Ge4WSiO8 (P2/m, no. 10)
functional: GGA-PBE
near-Fermi-level density of states (DOS, window half-width ≈ 0.4 eV): 0.178 states/eV per atom

NbWTe4 (Pmn21), -1.2% biaxial strain in the (100) plane
functional: PBE+D3(BJ)
near-Fermi-level density of states (DOS, window half-width ≈ 0.4 eV): 0.366 states/eV per atom
mean in-plane normal stress in the tension-positive convention: -1.569 GPa

ordered Ta0.25Nb0.75S2 (C2/m, no. 12), P = 5 GPa
functional: BLYP
near-Fermi-level density of states (DOS, window half-width ≈ 0.4 eV): 0.621 states/eV per atom

ordered TaReSe0.5Te3.5 (P3m1, no. 156), P = 4.5 GPa
functional: r²SCAN
near-Fermi-level density of states (DOS, window half-width ≈ 0.4 eV): 0.675 states/eV per atom

Co (Fm-3m, no. 225), spin polarization neglected
functional: GGA-PBEsol
near-Fermi-level density of states (DOS, window half-width ≈ 0.4 eV): 2.125 states/eV per atom

TaMoSe4 (P-3m1, no. 164)
functional: rev-vdW-DF2
near-Fermi-level density of states (DOS, window half-width ≈ 0.4 eV): 0.352 states/eV per atom

MnP-type NiSi (Pnma)
functional: GGA-PBE
near-Fermi-level density of states (DOS, window half-width ≈ 0.4 eV): 0.286 states/eV per atom

ordered Ta0.5Nb0.5WS4 (P-6m2, no. 187)
functional: GFN1-xTB (tight binding)
near-Fermi-level density of states (DOS, window half-width ≈ 0.4 eV): 0.473 states/eV per atom
modulus of rigidity (Hill average): 23.86 GPa
VRH Young's modulus: 63.08 GPa
elastic constant C11: 165.6 GPa
elastic constant C12: 43.80 GPa
elastic constant C13: 14.02 GPa

δ-MoN (P63mc, no. 186), -1% uniaxial deformation along [1-100]
functional: r²SCAN
remark: doubtful: the cells may differ in a second way, such as a distortion that only some of them made, so their differences needn't come from the stated change
near-Fermi-level density of states (DOS, window half-width ≈ 0.4 eV): 0.375 states/eV per atom
E(ε) − E(0): -1.847 meV atom⁻¹
uniaxial tensile stress (negative in compression): -6.341 GPa

CrFeCo2P2 (P-62m, no. 189)
functional: GGA-PBEsol
near-Fermi-level density of states (DOS, window half-width ≈ 0.4 eV): 0.879 states/eV per atom
spin polarisation of the electronic states near the Fermi level: -16.32 %
highest spin moment of any atom: 1.862 μ_B

CuZnO2 (P3m1, no. 156), shear strain of +2.25% between the [1-100] and [0001] directions
functional: r²SCAN
near-Fermi-level density of states (DOS, window half-width ≈ 0.4 eV): 0.683 states/eV per atom
E(ε) − E(0): 0.413 meV atom⁻¹
τ: 0.508 GPa

Re2RuPtSi2 (Pmn21, no. 31)
functional: vdW-DF-C09
near-Fermi-level density of states (DOS, window half-width ≈ 0.4 eV): 0.551 states/eV per atom

Ta3AlC2 (P63/mmc)
functional: TPSS
near-Fermi-level density of states (DOS, window half-width ≈ 0.4 eV): 0.190 states/eV per atom

ordered W0.375Mo0.625N (P-3m1, no. 164)
functional: WC
near-Fermi-level density of states (DOS, window half-width ≈ 0.4 eV): 0.389 states/eV per atom

Ca3Au8 (Im-3m, no. 229), P = 4.5 GPa
functional: SCAN
near-Fermi-level density of states (DOS, window half-width ≈ 0.4 eV): 0.385 states/eV per atom

Ni2AuAg (C2/m, no. 12), ferromagnetic configuration
functional: GGA-PBEsol
near-Fermi-level density of states (DOS, window half-width ≈ 0.4 eV): 1.061 states/eV per atom
spin polarisation of the electronic states near the Fermi level: -44.50 %
highest spin moment of any atom: 0.400 μ_B

Mn2CoNi (Pmmm), +2% biaxial strain in the (001) plane, other dimensions held
functional: AM05
near-Fermi-level density of states (DOS, window half-width ≈ 0.4 eV): 1.339 states/eV per atom
highest spin moment of any atom: 2.336 μ_B

TiMoTe4 (C2/m, no. 12), +1% uniaxial deformation along [010]
functional: rev-vdW-DF2
near-Fermi-level density of states (DOS, window half-width ≈ 0.4 eV): 0.733 states/eV per atom
E(ε) − E(0): 0.731 meV atom⁻¹
uniaxial tensile stress (negative in compression): 0.860 GPa

NbWCN (Fdd2, no. 43)
functional: LDA
near-Fermi-level density of states (DOS, window half-width ≈ 0.4 eV): 0.138 states/eV per atom
relative energy E_rel (reference: Cm ordering): 0.240 meV atom⁻¹

cubic perovskite PbVO3, ferromagnetic configuration
functional: GGA-PBE
near-Fermi-level density of states (DOS, window half-width ≈ 0.4 eV): 0.389 states/eV per atom
spin polarisation of the electronic states near the Fermi level: 25.65 %
highest spin moment of any atom: 0.422 μ_B

Ag3CuIn8 (C222, no. 21), (001)-plane biaxial strain: -1.5%
functional: GGA-PBE
remark: doubtful
near-Fermi-level density of states (DOS, window half-width ≈ 0.4 eV): 0.335 states/eV per atom
E(ε) − E(0): 4.520 meV atom⁻¹

Sr3CrN3 (P63/m, no. 176), +1% uniaxial deformation along [0001]
functional: GGA-PBE
near-Fermi-level density of states (DOS, window half-width ≈ 0.4 eV): 0.277 states/eV per atom
E(ε) − E(0): 0.481 meV atom⁻¹
uniaxial tensile stress (negative in compression): 0.811 GPa

Nb3Ru2Al7 (Fmmm, no. 69), (100)-plane biaxial strain: -1%
functional: r²SCAN
near-Fermi-level density of states (DOS, window half-width ≈ 0.4 eV): 0.647 states/eV per atom
E(ε) − E(0): 3.402 meV atom⁻¹
mean in-plane normal stress in the tension-positive convention: -3.245 GPa

NbWMo2S8 (Cm, no. 8)
functional: GFN1-xTB (tight binding)
near-Fermi-level density of states (DOS, window half-width ≈ 0.4 eV): 0.321 states/eV per atom